Simulation summary

| crystal | theory | remark | distance to the nearest Ag atom at the step's foot [angstrom] | Bader charge at the step's foot [e] | size of the Hirshfeld local spin moment at the step foot [Bohr magnetons] |
|---|---|---|---|---|---|
| single Zr adatom at a close-packed step of Ag(100) | r²SCAN+rVV10 | the adatom is metastable, as it's lower once it enters or rearranges the surface; functionals disagree on its spin | 2.79 | 1.15 | 1.42 |